sinoite (Si₂N₂O), Rh atom occupying a Si lattice site (RhSi), 1 in 12; AM05 (remark: doubtful: it includes the strain energy of another functional's geometry); substitution energy: 7.78 eV